Calculated properties

Task: estimate the r2SCAN ΔSCF result for an In atom (neighbours O at 2.03, 2.04, 2.07 and 2.25 Å; nearest metal Ga at 3.25 Å) in amorphous InGaZnO4 of low density (4.75 g/cm³) (defect-free, quenched sample 3) (remark: not checked against measurements; a learned potential made the glass).
Answer: core-level In 3d binding-energy shift (relative to its element's mean in the defect-free film) 0.40 eV